DFT results

amorphous Ga-Zn mixed oxide with a molar Ga-to-Zn ratio of 1:2, Ga atom (bonded to 4 O; 2.10 Å from the defect) at an O vacancy (charge +2; the missing O was bonded to 1 Ga and 3 Zn; nearest metals Ga at 2.1 Å, Zn at 2.3 Å, Zn at 2.4 Å, Zn at 2.5 Å and Zn at 3.2 Å) | HSE06 on r²SCAN geometries (remark: such values missed their lab check; a learned potential made the glass) | ⁷¹Ga C_Q 30.5 MHz
hydroxylated monoclinic HfO2(001), with 7.6 bridging OH per nm², band of the bend of OH bonded to two Hf and Mo (the lower in wavenumber of 2 such; one mode per cell) at the reacting site before the step O-H* + O-MoO2Cl* → (O)2MoO2* + HCl (earlier: MoO2Cl2 binds at O-H and loses Cl as HCl), 1.1 nm² cell | r²SCAN+rVV10 (remark: not checked against measurements; less sure, as it couples to atoms that were held) | absolute IR intensity A per cell (E-field perpendicular to the surface) 12 km/mol
4H-SiC (P63mc), Ag on Si's site, 4H polytype, charge 0, spin 3/2, on the hexagonal site of Si, about C3v symmetry, nucleus: Si with 4 C at 1.88 to 1.89 Å, 6.18 Å from the atom with the most spin, mean of 3 alike | PBEsol on HSE06 geometries | site spin magnetisation (Voronoi-cell integration) 0.005 electrons
α-Al₂O₃ (R3̄c), Zr replacing Al neighboring Zr replacing Al, charge -1, spin 1/2, about Ci symmetry, nucleus: O with 2 Al at 1.74 to 1.83 Å and 2 Zr at 2.09 to 2.12 Å, 2.09 Å from the atom with the most spin, mean of 2 alike | HSE | a_iso(¹⁷O) 2.11 MHz | uniaxial hyperfine constant b of the oxygen-17 nucleus (A∥ = a + 2b) -3.68 MHz | ¹⁷O quadrupole coupling constant -2.26 MHz | quadrupole asymmetry parameter 0.40 | site spin magnetisation (Voronoi-cell integration) 0.048 electrons | atomic p spin population ρ_p (PAW sphere) 0.012 electrons
α-cristobalite SiO₂(101) with a single-silanol density of 4.9 nm⁻², reaction Zn-O-H* + SiCl4 → Zn-O-SiCl3* + HCl (next cycle's ligand exchange; following O-H* + ZnMe2 → O-ZnMe* + CH4 and then O-ZnMe* + H2O → O-Zn(OH)* + CH4; the grafted Zn is bonded to one O and one OH of the surface), periodic cell with a 1.63 nm² cross section | r²SCAN+rVV10 (remark: not checked against measurements; other bonds change too) | reaction energy after byproduct desorption, relative to the separated reactants -0.65 eV | energy change on going from infinitely separated reactants to surface-bound products, before any desorb -0.86 eV | desorption energy of the gas-phase product 0.21 eV
pristine GaN(101̄0), ordered monolayer of the thiol C11H22S (R-SH → RS* + H*, R = undec-10-enyl, H* on a surface anion) | rev-vdW-DF2 (remark: not checked against measurements; a small difference, which magnifies errors) | ΔE per added molecule (2.43 → 3.04 molecules/nm², ΔE < 0 favorable) -3.9 eV | ΔE per added molecule (3.04 → 4.06 molecules/nm², ΔE < 0 favorable) -3.4 eV
hydroxylated anatase TiO₂(001) at a terminal OH coverage of 4.7 nm⁻², surface Ti atom (bonded to 5 O, and to N of the adsorbate; 1.6 Å below the adsorbate-free surface's top heavy atom) beside intact adsorbed 1,2,4-triazole, 0.78 nm⁻² coverage | r²SCAN+rVV10 (remark: the real surface's full reconstruction is left out) | minimum Ti–O bond length 1.85 Å | max. Ti-O bond distance 2.02 Å | r(Ti_surf–N_ads) 2.22 Å
zinc-blende ZnSe (F4̄3m), Cl replacing Se neighboring H at an interstitial site, charge 0, atom: Zn with 1 H at 1.69 Å, 3 Se at 2.44 to 2.63 Å and 1 Cl at 2.94 Å, 1.7 Å from the defect | r²SCAN | ground-state Bader charge of Zn 0.85 e | defect-induced change in the Bader charge on zinc 0.05 e
Ge(100) (2×1) dimer surface, one OH and one H per dimer, OH on the same-side atom of successive dimers, reaction O-H* + Zr(NMe2)4 → O-Zr(NMe2)3* + HNMe2 (first ligand exchange), 1.28 nm² slab cell | rev-vdW-DF2//r²SCAN+rVV10 (remark: not checked against measurements) | pre-reaction adsorption energy, negative when bound -1.16 eV | net reaction energy including product desorption, from separated reactants to separated products -1.22 eV | reaction energy from separated reactants to separated products, best site found -1.40 eV | reaction energy excluding product desorption (separated reactants to adsorbed products) -2.05 eV | desorption energy of the gaseous product 0.84 eV
CHC(O)CHC(O)O/Rh(100) | rev-vdW-DF2 | q_Bader(ads) -1.20 e | work function change upon adsorption at one adsorbate per 1.16 nm² -0.03 eV | harmonic ν_max of the adsorbate 3072 cm-1
H-terminated Si(100)-(2×1) (one H per dimer atom), band of the antisymmetric Si-O stretch of O bonded to C and Si (mixed with the O-C stretch of CH3 bonded to O; one mode per cell) at the reacting site after the step Si-H* + Si(nPr)(OMe)3 → Si-Si(nPr)(OMe)2* + MeOH, lateral cell size 1.2 nm² | GGA-PBEsol (remark: the product may have lower forms) | mean bond distance of the stretching bonds 1.658 Å
elementary step NbBr₅(ads) + H(ads) → NbBr₄(ads) + HBr(ads) on Si-terminated NbSi₂(101̄2) at a precoverage of 9.8 H nm⁻², simulation cell of 1.53 nm² in the surface plane | harmonic transition-state theory on optB88-vdW//rev-vdW-DF2 (remark: the same calculation in rev-vdW-DF2 missed its lab check on clean surfaces' barriers; the surface itself rearranges; the layer rearranges into a higher form than its reference, and a lower one may exist; it may split as it lands; the barrier may be too high, as the path starts above the reactants' lowest state; the saddle has no imaginary mode on a rigid slab; may be too fast, as any rise to the separated fragments isn't counted) | log10 of the forward rate coefficient in s⁻¹ per surface site at 200 °C, for unit coverages of the reactants -3.9 | log10 of the forward rate coefficient in s⁻¹ per surface site at 300 °C, for unit coverages of the reactants -0.7 | log10 of the forward rate coefficient in s⁻¹ per surface site at 400 °C, for unit coverages of the reactants 1.5
the gas-phase protolysis MoH2Cp2 + (CH3)3CNH2 → MoH((CH3)3CNH)Cp2 + H2 | r²SCAN-D4//ωB97X-D3(BJ) (remark: the same calculation in ωB97M-V missed its lab check on activation energies) | activation enthalpy at 298 K relative to the separated reactants on the singlet surface 264.6 kJ/mol
ZnTe (F-43m), vacancy on Te's site, charge +2, no free-carrier scattering, 1e20 defects/cm³ | r²SCAN + T-matrix and Boltzmann transport (remark: this method missed its lab check on dopants that give free carriers; the defect's scattering is probably a little low; a lower structure may have been missed; this charge state may not be the stable one) | phonon thermal conductivity k_ph at 300 K for a Casimir length of 20 nm 1.97 W/mK | phonon thermal conductivity k_ph at 300 K for a Casimir length of 100 nm 3.21 W/mK | phonon thermal conductivity k_ph at 300 K for a Casimir length of 1000 nm 4.92 W/mK
β-Si₃N₄(0001) with a mixed termination of 6.0 NH₂ nm⁻² and 6.0 NH nm⁻², etch step (*N)2(*NH)SiH + H2O(g) → (*N)2SiH(OH)···*NH2 (H2O adding across the Si-N back bond (to *NH)), periodic slab with a lateral area of 1.50 nm² | RPBE//r²SCAN+rVV10 (remark: not checked against measurements) | initial-state adsorption energy E_ad (negative for binding) -0.14 eV
F-covered AlN(0001) (3 F per 4 topmost Al), N atom (bonded to 2 H and C, and to Al of the surface; donating 2 H bonds to F) of intact adsorbed aniline, 1.00 nm⁻² coverage | r²SCAN+rVV10 (remark: the slab has an unscreened polarization field; a bond of the surface opens) | d(N–H) 1.03 Å | d(N–C) 1.43 Å | adsorbate–surface N–Al bond length 1.97 Å | shortest H···F distance as hydrogen-bond donor 2.17 Å | Δz above the uppermost heavy atom of the adsorbate-free surface 0.1 Å